DFT results

r2SCAN predicts that CaGa3N3 in R3m has a density ρ of 5.43 g/cm3, a formation energy ΔEcp relative to the most competing phases of 36 meV per atom and a cohesive energy of 4.27 eV per atom. r2SCAN gives Fe2W Laves phase a density ρ of 12.68 g/cm3, a formation energy ΔEcp relative to the most competing phases of 133 meV per atom, a cohesive energy of 5.63 eV per atom and an electronic DOS g(EF) of 0.67 per eV per atom. r2SCAN predicts that Li2AgSn in F-43m has a density ρ of 5.70 g/cm3, a formation energy ΔEcp relative to the most competing phases of -28 meV per atom, a cohesive energy of 2.69 eV per atom and an electronic DOS g(EF) of 0.26 per eV per atom. r²SCAN+rVV10 gives LuOSeH in P4/nmm a density ρ of 7.16 g/cm3 and a cohesive energy of 5.19 eV per atom. r²SCAN+U gives FeScO4H2 in Cc a density ρ of 3.88 g/cm3. r²SCAN+rVV10 gives Hg3AsSe4Cl in P63mc a density ρ of 7.10 g/cm3, a formation energy ΔEcp relative to the most competing phases of 5 meV per atom and a cohesive energy of 2.28 eV per atom. PBE gives K2PdBi2 in Cmcm a density ρ of 5.86 g/cm3, a cohesive energy of 2.41 eV per atom and an electronic DOS g(EF) of 0.61 per eV per atom. r²SCAN+rVV10 gives SnCsI3 in R-3c a density ρ of 4.55 g/cm3, a formation energy ΔEcp relative to the most competing phases of 23 meV per atom and a cohesive energy of 2.77 eV per atom. r2SCAN predicts that TaNiSr2O6 in R-3 has a density ρ of 7.05 g/cm3, a formation energy ΔEcp relative to the most competing phases of 24 meV per atom and a cohesive energy of 6.08 eV per atom. r2SCAN gives Ni2YSi3 in I4/mmm a density ρ of 5.36 g/cm3, a formation energy ΔEcp relative to the most competing phases of 40 meV per atom, a cohesive energy of 5.28 eV per atom and an electronic DOS g(EF) of 0.47 per eV per atom. r²SCAN+rVV10 predicts that TlBr in R3m has a density ρ of 6.06 g/cm3, a formation energy ΔEcp relative to the most competing phases of 118 meV per atom and a cohesive energy of 2.75 eV per atom. Measurements on TlBr (CsCl type, Pm-3m) find a cohesive energy of 2.389 eV per atom. Measurements on TlBr (cubic, Pm-3m) find a density of 7.557 g/cm³ (290.3 K). r2SCAN predicts that NpLuF8 in P422 has a density ρ of 7.49 g/cm3, a formation energy ΔEcp relative to the most competing phases of 48 meV per atom and a cohesive energy of 5.43 eV per atom. r²SCAN+U+rVV10 gives CoNiK2Cl6 in P21/c a density ρ of 3.06 g/cm3 and a formation energy ΔEcp relative to the most competing phases of 28 meV per atom. r²SCAN+rVV10 gives Pt4RbSb2 in C2/m a density ρ of 11.58 g/cm3, a formation energy ΔEcp relative to the most competing phases of 11 meV per atom, a cohesive energy of 4.78 eV per atom and an electronic DOS g(EF) of 0.58 per eV per atom. r2SCAN gives Be2Co4SiB in I4/mmm a density ρ of 7.02 g/cm3, a cohesive energy of 4.94 eV per atom and an electronic DOS g(EF) of 0.19 per eV per atom. r2SCAN gives MoCoPd6 in P63/mmc a density ρ of 11.29 g/cm3, a cohesive energy of 4.39 eV per atom and an electronic DOS g(EF) of 0.423 per eV per atom. PBEsol gives TaRb2SbO6 in C2/m a density ρ of 5.71 g/cm3. r²SCAN+rVV10 predicts that BeZn2MgTe4 in Pc has a density ρ of 5.03 g/cm3, a formation energy ΔEcp relative to the most competing phases of 27 meV per atom and a cohesive energy of 3.00 eV per atom. r²SCAN+rVV10 predicts that FeLiP in P4/nmm has a density ρ of 3.76 g/cm3, a formation energy ΔEcp relative to the most competing phases of -12 meV per atom, a cohesive energy of 3.95 eV per atom and an electronic DOS g(EF) of 0.11 per eV per atom. r2SCAN predicts that GaInCdTe4 in I-4 has a density ρ of 5.48 g/cm3, a formation energy ΔEcp relative to the most competing phases of 4 meV per atom and a cohesive energy of 2.69 eV per atom. r2SCAN predicts that In9Ag31Sm8 in R3m has a density ρ of 9.44 g/cm3, a formation energy ΔEcp relative to the most competing phases of 28 meV per atom and an electronic DOS g(EF) of 0.26 per eV per atom. PBE gives NaHCl2 in R-3m a density ρ of 1.63 g/cm3, a formation energy ΔEcp relative to the most competing phases of 10 meV per atom and a cohesive energy of 2.73 eV per atom. r²SCAN+U predicts that InVF3 in R-3 has a density ρ of 4.20 g/cm3 and a formation energy ΔEcp relative to the most competing phases of 37 meV per atom. PBE predicts that IrBaGe3 in I4mm has a density ρ of 8.36 g/cm3, a formation energy ΔEcp relative to the most competing phases of -46 meV per atom, a cohesive energy of 4.62 eV per atom and an electronic DOS g(EF) of 0.36 per eV per atom. r²SCAN+U gives Fe5ZnO8 in F-43m a density ρ of 5.16 g/cm3 and a formation energy ΔEcp relative to the most competing phases of 8 meV per atom. r2SCAN gives InMg5 in R3 a density ρ of 2.81 g/cm3, a formation energy ΔEcp relative to the most competing phases of 54 meV per atom, a cohesive energy of 1.85 eV per atom and an electronic DOS g(EF) of 0.39 per eV per atom. r2SCAN predicts that Ir2Sr3O9 in R-3m has a density ρ of 7.43 g/cm3, a formation energy ΔEcp relative to the most competing phases of -23 meV per atom and a cohesive energy of 5.11 eV per atom. r2SCAN predicts that Ag5Zr6 in I4/mmm has a density ρ of 7.98 g/cm3, a formation energy ΔEcp relative to the most competing phases of 35 meV per atom, a cohesive energy of 4.49 eV per atom and an electronic DOS g(EF) of 0.49 per eV per atom. r²SCAN+D4 gives AgI in Fm-3m a density ρ of 6.91 g/cm3 and a formation energy ΔEcp relative to the most competing phases of 21 meV per atom. In the lab, AgI (iodyrite, hexagonal, P63mc) shows a density of 5.69 g/cm³ (specific gravity). r2SCAN predicts that Ni6B in Ccce has a density ρ of 8.76 g/cm3, a cohesive energy of 4.91 eV per atom and an electronic DOS g(EF) of 1.055 per eV per atom. r2SCAN predicts that K2NaMnH5 in I4/mcm has a density ρ of 1.73 g/cm3 and a cohesive energy of 2.14 eV per atom. r2SCAN predicts that CsAuUNTe in P4/nmm has a density ρ of 8.77 g/cm3, a formation energy ΔEcp relative to the most competing phases of 48 meV per atom, a cohesive energy of 4.49 eV per atom and an electronic DOS g(EF) of 0.36 per eV per atom.